Compound & Symmetry & System & Theory & Remark & Result \\
\hline
La2ZnTiO6 & P21/c & La vacancy & HSE06 & - & transition level above valence band (+3/+2) 0.13 eV; transition level below conduction band (+3/+2) 4.56 eV; transition level above valence band (+2/+1) 0.68 eV; transition level below conduction band (+2/+1) 4.00 eV; transition level above valence band (+1/-3) 0.98 eV; transition level below conduction band (+1/-3) 3.70 eV \\
SrSnO₃ & Imma & point defect Sb_Sn & r²SCAN with HSE06 band edges & further charges may be stable; The perfect crystal gains by a distortion that a defect or a carrier set off in another calculation, so it is probably unstable at 0 K, and these numbers are for the undistorted form & transition level above valence band (+1/0) 3.45 eV; transition level below conduction band (+1/0) 0.02 eV \\
zinc-blende GaAs & F-43m & Cl on As's site & DD-RSH-CAM & - & transition level above valence band (+2/0) 1.22 eV; transition level below conduction band (+2/0) 0.31 eV \\
β-SrNH & - & point defect P_N & r²SCAN with HSE06 band edges & further charges may be stable & transition level above valence band (+4/0) 0.86 eV; transition level below conduction band (+4/0) 2.32 eV; transition level above valence band (0/-2) 2.79 eV; transition level below conduction band (0/-2) 0.39 eV \\
stannite Cu₂CdGeTe₄ & - & point defect Cd_Cu & HSE06 & - & transition level above valence band (+1/0) 0.67 eV; transition level below conduction band (+1/0) 0.02 eV \\
zinc-blende InP & F-43m & V_In–O_P center & HSE06 & O_P–v_In(+2) can rearrange into a lower defect; O_P–v_In can rearrange into a lower defect; the host may rearrange around O_P–v_In(+2) & transition level above valence band (+2/0) 0.22 eV; transition level below conduction band (+2/0) 1.13 eV \\
Ga4SnS7 & Pc & S vacancy, site 2a at 0.36 0.42 0.69 & HSE06 & further charges may be stable & transition level above valence band (+2/0) 0.90 eV; transition level below conduction band (+2/0) 2.34 eV; transition level above valence band (0/-2) 2.57 eV; transition level below conduction band (0/-2) 0.68 eV \\
MgZn₂O₃ & Imm2 & point defect Al_Mg & r²SCAN with HSE06 band edges & - & transition level above valence band (+1/0) 3.14 eV; transition level below conduction band (+1/0) 0.06 eV \\